Computed values

According to r2SCAN, Sc3ZrPd4 in R-3m has a width of the hyperbolic region of 0.00 eV and a mean imaginary part of the interband dielectric function from 800 to 2500 nm of 17.
At the r2SCAN level, Fe3Co3Si2 in R3m shows a width of the hyperbolic region of 0.00 eV and a mean imaginary part of the interband dielectric function from 800 to 2500 nm of 7.3.
According to r2SCAN, orthorhombic In2Ag5Sr in Immm has a width of the hyperbolic region of 0.00 eV and a mean imaginary part of the interband dielectric function from 800 to 2500 nm of 36.
At the r2SCAN level, Y6Au5Ga in Immm shows a width of the hyperbolic region of 0.00 eV and a mean imaginary part of the interband dielectric function from 800 to 2500 nm of 29.